{"formula": "fcc argon", "sg": "Fm-3m", "case": "(111) in-plane biaxial strain of +1.6%", "xc": "SCAN+rVV10", "remark": "doubtful", "hole conductivity effective mass (directional harmonic mean) [m0]": 2.326}
{"formula": "Ag₅Si", "sg": "Amm2", "xc": "PET-MAD-S 1.6 (machine-learned potential)", "volume [Å³ per atom]": 16.9}
{"formula": "Sn₂Sb₂Te₃S₂", "sg": "Cm", "xc": "r²SCAN", "volume [Å³ per atom]": 31.8}
{"formula": "Ti₄Ag₃Au₅", "sg": "Imm2", "xc": "GGA-PBEsol", "volume [Å³ per atom]": 16.7}
{"formula": "Cd₂SnS₃", "sg": "Immm", "xc": "SevenNet-l3i5 (machine-learned potential)", "remark": "without LO-TO splitting", "highest optical phonon frequency at Γ [cm^-1]": 217}
{"formula": "InGa2AlAs4", "sg": "I-4", "xc": "MACE-MPA-0 (machine-learned potential)", "bulk elastic modulus [GPa]": 61}
{"formula": "AuAsO₂", "sg": "C2/m", "xc": "LDA", "hole conductivity effective mass (directional harmonic mean) [m0]": 0.533}
{"formula": "Ti3Ni2Al", "sg": "P4/mmm", "xc": "HSE", "bulk elastic modulus [GPa]": 141}
{"formula": "HgMg4SSe4", "sg": "R3m", "xc": "PET-MAD-S 1.6 (machine-learned potential)", "formation energy per atom [eV per atom]": -1.25}
{"formula": "Lu₂Pt₂In", "sg": "P4/mbm", "case": "lattice parameters set to Y₂Pt₂In values", "xc": "SevenNet-0 (machine-learned potential)", "bulk elastic modulus [GPa]": 82}
{"formula": "Sc₄FeZn₃", "sg": "P4/mmm", "xc": "r²SCAN", "formation energy per atom [eV per atom]": -0.29}
{"formula": "BeCdHg₄Zn₂Te₈", "sg": "Cm", "case": "under 2 GPa pressure", "xc": "GGA-PBEsol", "volume [Å³ per atom]": 29.9}